First-principles data

CuScZrSe4 (space group Imma)
functional: DFT (PBE)
mean atomic volume: 24 Å³/atom